DFT results

Calculations on BiScAl2O6 (P21/c) with GGA-PBEsol (remark: without LO-TO splitting) yield a highest zone-center phonon of 820 cm⁻¹.
Calculations on L10 NiFe (P4/mmm) with vdW-DF-C09 (remark: doubtful: it includes the strain energy of another functional's geometry) yield an energy relative to the C2/m structure of -37.67 meV/atom.